DFT results

| compound | symmetry | case | theory | remark | result |
|---|---|---|---|---|---|
| orthorhombic vanadium oxide (VO2) | Pmc21, #26 | +3% biaxial strain in the (001) plane | PET-OMat-S (machine-learned potential) | not the ground state | energy difference ΔE with respect to the unstrained lattice 16.52 meV atom⁻¹; direction-averaged in-plane stress σip (positive for tension) 7.812 GPa |
| hexagonal lithium barium arsenide (LiBaAs) | P-6m2, #187 | -1.2% biaxial strain in the (0001) plane | RPBE | - | energy difference ΔE with respect to the unstrained lattice 2.164 meV atom⁻¹; direction-averaged in-plane stress σip (positive for tension) -1.070 GPa |
| orthorhombic barium calcium gallium oxide (BaCaGa4O8) | Imm2, #44 | +1% biaxial strain in the (001) plane | DFT-PBEsol | - | energy difference ΔE with respect to the unstrained lattice 1.151 meV atom⁻¹; direction-averaged in-plane stress σip (positive for tension) 1.551 GPa |
| monoclinic Br3Cs2Ge2I3 | Cm, #8 | -3.6% biaxial strain in the (001) plane, other dimensions held | DFT-PBEsol | doubtful | energy difference ΔE with respect to the unstrained lattice 15.02 meV atom⁻¹ |
| MnCoPd3Ni3 | P-4m2 | +1.5% biaxial strain in the (100) plane | PET-OMat-S (machine-learned potential) | - | energy difference ΔE with respect to the unstrained lattice 2.843 meV atom⁻¹; direction-averaged in-plane stress σip (positive for tension) 2.252 GPa |
| WMoO6 | Fm-3m | +0.5% uniaxial strain along [111] | PET-OMat-S (machine-learned potential) | - | energy difference ΔE with respect to the unstrained lattice 0.214 meV atom⁻¹; uniaxial stress (+ tensile, − compressive) 0.942 GPa |
| tetragonal sodium copper selenide (NaCuSe) | P4/nmm, #129 | +2% uniaxial strain along [110], other dimensions held | CHGNet 0.3.0 (machine-learned potential) | - | energy difference ΔE with respect to the unstrained lattice 1.133 meV atom⁻¹; uniaxial stress (+ tensile, − compressive) 0.902 GPa |
| trigonal In8S3Se4Te | P3m1, #156 | +2% uniaxial strain along [1-100] | PBE+D3(BJ) | - | energy difference ΔE with respect to the unstrained lattice 1.903 meV atom⁻¹; uniaxial stress (+ tensile, − compressive) 1.075 GPa |
| cubic CMg3Te | Pm-3m, #221 | +0.8% biaxial strain in the (001) plane | DFT-PBE | - | energy difference ΔE with respect to the unstrained lattice 0.761 meV atom⁻¹; direction-averaged in-plane stress σip (positive for tension) 1.049 GPa |
| bcc Fe | Im-3m, #229 | -2% biaxial strain in the (001) plane | DFT-PBE | doubtful | energy difference ΔE with respect to the unstrained lattice 7.496 meV atom⁻¹ |
| orthorhombic AsGa3Sb2 | Imm2, #44 | +5.4% shear strain between [010] and [001] | MACE-MPA-0 (machine-learned potential) | - | energy difference ΔE with respect to the unstrained lattice 9.471 meV atom⁻¹; shearing stress 2.019 GPa |
| monoclinic hafnium zirconium oxide (HfZrO4) | Pc, #7 | -0.8% biaxial strain in the (001) plane | CHGNet 0.3.0 (machine-learned potential) | - | energy difference ΔE with respect to the unstrained lattice 1.546 meV atom⁻¹; direction-averaged in-plane stress σip (positive for tension) -2.759 GPa |